DFT results

[RPBE//r2SCAN+rVV10] slab of Si(110) whose top-layer atoms are each capped with one F, etch step (*Si)(*SiF)2SiF + Cl2(g) → (*Si)(*SiF)SiClF + *SiClF (Cl2 breaking the Si-Si chain bond), in-plane cell area of 1.25 nm² (remark: not checked against measurements): reactant adsorption energy (negative if bound) = 0.22 eV, energy change on forming the product from the separated reactants = -0.09 eV
[HSE06-D3(BJ)//r2SCAN+rVV10] single-silanol-terminated (101) surface of α-cristobalite SiO₂ with a hydroxyl density of 4.9 nm⁻², etch step (*CH2)Si(CH3)3 + HF(g) → *CH3 + SiF(CH3)3(g) (HF breaking the last Si-C back bond), in-plane cell area of 1.63 nm² (remark: not checked against measurements): reactant adsorption energy (negative if bound) = -0.62 eV, ΔE (separated reactants → separated products) = -1.09 eV, overall reaction energy at the best site identified (reactants and products both separated) = -1.15 eV, energy change on forming the adsorbed products from the separated reactants = -1.75 eV, energy required to desorb the volatile reaction product = 0.67 eV
[r2SCAN+rVV10] bare Ge(100) with asymmetric dimers in a p(2×2) arrangement, reaction H2O → OH* + H* (dissociative adsorption), surface supercell of 1.28 nm² (remark: not checked against measurements): adsorption energy before reaction (negative if bound) = -0.65 eV, E(product) − E(separated reactants) = -1.09 eV, product energy referenced to the separated reactants, at the energetically preferred site found = -1.29 eV
[RPBE//r2SCAN+rVV10] chlorinated α-Al₂O₃(0001) surface: 5.1 terminal Cl per nm², 5.1 bridging OH per nm², reaction O-H* + AlMe3 → O-AlMe2* + CH4 (first ligand exchange), simulation cell of area 1.37 nm² (remark: not checked against measurements): reactant adsorption energy (negative if bound) = 0.55 eV, ΔE_rxn (separated reactants → separated products) = -0.32 eV, pre-desorption reaction energy E_rxn (vs. separated reactants) = -0.26 eV, energy change on desorption of the product molecule (adsorbed → gas) = -0.05 eV
[rev-vdW-DF2//r2SCAN+rVV10] (0001) surface of β-Si₃N₄ covered with NH₂ (6.0 nm⁻²) and NH (6.0 nm⁻²), reaction Al-N-H* + AlCl3 → Al-N-AlCl2* + HCl (next cycle's ligand exchange; following N-H* + AlMe3 → N-AlMe2* + CH4 and then N-AlMe2* + NH3 → N-AlMe(NH2)* + CH4 and then N-AlMe(NH2)* + NH3 → N-Al(NH2)2* + CH4; the grafted Al is bonded to one N and two NH2 of the surface), simulation cell of area 1.50 nm² (remark: not checked against measurements): reactant adsorption energy (negative if bound) = -2.59 eV, ΔE_rxn (separated reactants → separated products) = -0.92 eV, pre-desorption reaction energy E_rxn (vs. separated reactants) = -1.80 eV, energy change on desorption of the product molecule (adsorbed → gas) = 0.88 eV
[HSE06-D3(BJ)//r2SCAN+rVV10] hydroxylated monoclinic HfO2(-111), with 2.3 terminal OH and 2.3 bridging OH per nm², reaction O-H* + GeBr4 → O-GeBr3* + HBr (first ligand exchange), 1.31 nm² cell (remark: not checked against measurements; other bonds change too): reactant adsorption energy (negative if bound) = -1.45 eV, ΔE_rxn (separated reactants → separated products) = -0.56 eV, pre-desorption reaction energy E_rxn (vs. separated reactants) = -1.12 eV, energy change on desorption of the product molecule (adsorbed → gas) = 0.56 eV
[r2SCAN+rVV10] hydroxylated monoclinic ZrO₂(001), with 7.5 bridging OH per nm², reaction O-Ti(NMe2)3* + H2O → O-Ti(NMe2)2(OH)* + HNMe2 (co-reactant's ligand exchange; following O-H* + Ti(NMe2)4 → O-Ti(NMe2)3* + HNMe2; the grafted Ti is bonded to two O and one OH of the surface), simulation cell of area 1.07 nm² (remark: not checked against measurements): reactant adsorption energy (negative if bound) = -0.91 eV, ΔE_rxn (separated reactants → separated products) = -0.58 eV, energy of the separated products relative to the separated reactants for the best site identified = -0.86 eV, pre-desorption reaction energy E_rxn (vs. separated reactants) = -1.61 eV, energy change on desorption of the product molecule (adsorbed → gas) = 1.04 eV